[r²SCAN] tetragonal MgSc8S4 [I4/m, No. 87]: elastic constant (C11) = 105 GPa, elastic constant (C12) = 55.5 GPa, elastic constant (C13) = 44.4 GPa, elastic constant (C33) = 147 GPa, elastic constant (C44) = 52.0 GPa, elastic constant (C66) = 38.7 GPa
[r²SCAN] Mg3MoO6 [R-3]: elastic constant (C15) = 24.7 GPa
[r²SCAN] TaCoRuCu [Pmmm]: elastic constant (C44) = 145 GPa, elastic constant (C55) = 163 GPa, elastic constant (C66) = 129 GPa
[r²SCAN] orthorhombic SrNi3B [Imma, No. 74]: elastic constant (C11) = 183 GPa, elastic constant (C12) = 57.9 GPa, elastic constant (C13) = 86.1 GPa, elastic constant (C22) = 165 GPa, elastic constant (C23) = 84.3 GPa, elastic constant (C33) = 153 GPa
[r2SCAN+rVV10] monoclinic Cu3Te4 [C2/m, No. 12]: elastic constant (C44) = 15.6 GPa, elastic constant (C55) = 12.8 GPa, elastic constant (C66) = 11.0 GPa, elastic constant (C15) = -8.6 GPa, elastic constant (C25) = 1.6 GPa, elastic constant (C35) = -8.4 GPa
[r²SCAN] LaNiZn [P-62m]: elastic constant (C11) = 90.6 GPa, elastic constant (C12) = 57.9 GPa, elastic constant (C13) = 65.3 GPa, elastic constant (C33) = 118 GPa, elastic constant (C44) = 35.8 GPa
[r2SCAN+rVV10] tetragonal Ag2MnGaSe4 [I-4, No. 82]: elastic constant (C16) = -0.4 GPa
[r2SCAN+rVV10] triclinic C5H4O2N4 [P-1, No. 2]: elastic constant (C11) = 72.7 GPa, elastic constant (C12) = 7.1 GPa, elastic constant (C13) = 16.9 GPa, elastic constant (C22) = 24.6 GPa, elastic constant (C23) = 10.9 GPa, elastic constant (C33) = 69.9 GPa
[r²SCAN] monoclinic K2Li3GaO4 [P2_1/c, No. 14]: elastic constant (C11) = 139 GPa, elastic constant (C12) = 30.3 GPa, elastic constant (C13) = 36.1 GPa, elastic constant (C22) = 99.1 GPa, elastic constant (C23) = 41.2 GPa, elastic constant (C33) = 129 GPa
[r2SCAN+U] trigonal BiMn2O6 [P-31m, No. 162]: elastic constant (C11) = 324 GPa, elastic constant (C12) = 124 GPa, elastic constant (C13) = 120 GPa, elastic constant (C33) = 228 GPa, elastic constant (C44) = 95.8 GPa, elastic constant (C15) = -17.9 GPa
[r2SCAN+U] monoclinic MgMnV4O12 [C2, No. 5]: elastic constant (C46) = -3.8 GPa
[r²SCAN] orthorhombic NbV2S [Cmcm, No. 63]: elastic constant (C44) = 108 GPa, elastic constant (C55) = 124 GPa, elastic constant (C66) = 99.7 GPa
[r²SCAN] Ca2InRuO6 [P21/c]: elastic constant (C44) = 85.7 GPa, elastic constant (C55) = 66.8 GPa, elastic constant (C66) = 81.0 GPa, elastic constant (C15) = -2.0 GPa, elastic constant (C25) = 6.6 GPa, elastic constant (C35) = -7.7 GPa
[r²SCAN] cubic Co25Ni4 [I-43m, No. 217]: elastic constant (C11) = 350 GPa, elastic constant (C12) = 145 GPa, elastic constant (C44) = 44.7 GPa
[r2SCAN+rVV10] C22H20Mn2N4O12P2 [P-1]: elastic constant (C44) = 10.4 GPa, elastic constant (C55) = 4.7 GPa, elastic constant (C66) = 13.4 GPa, elastic constant (C14) = -0.2 GPa, elastic constant (C15) = -0.8 GPa, elastic constant (C16) = -4.4 GPa
[r2SCAN+U] monoclinic NaCrF4 [P2_1/c, No. 14]: elastic constant (C44) = 31.1 GPa, elastic constant (C55) = 20.7 GPa, elastic constant (C66) = 4.1 GPa, elastic constant (C15) = 9.8 GPa, elastic constant (C25) = 11.9 GPa, elastic constant (C35) = -7.2 GPa